Calculated properties

According to RPBE, an Co adatom on Co(10-10) has a d<sub>min</sub>(adatom–Co) at the lowest-energy adsorption site of 2.31 Å, a perpendicular height over the clean surface's highest atom, in the most favorable site of 1.28 Å, a net atomic charge from Bader analysis at the most stable site of 0.05 e and an adatom spin moment magnitude (Hirshfeld) at the preferred adsorption site of 2.14 μ_B.